Calculated properties

the reaction O2* → 2 O* on Ir(111) precovered with 1.9 (Cp) per nm², 1.61 nm² cell
functional: RPBE//rev-vdW-DF2
remark: the layer has a lower arrangement that the search missed
reverse activation energy relative to the separately adsorbed products: 2.01 eV